Calculated properties

rutile TiO₂, V_{O}–Al_{Ti} pair, charge +2, spin 1/2, about C1 symmetry, nucleus: Ti with 6 O at 1.80 to 2.20 Å, 2.2 Å from the atom with the most spin | HSE06 hybrid DFT | isotropic hyperfine parameter a for ⁴⁷Ti: 2.38 MHz | titanium-47 axial hyperfine parameter b, defined by A∥ = a + 2b: 0.17 MHz | ⁴⁷Ti QCC: 21.0 MHz | η: 0.87 | Voronoi spin population of the atom: -0.012 electrons | l = 0 projected spin population in the atom's PAW sphere: -0.001 electrons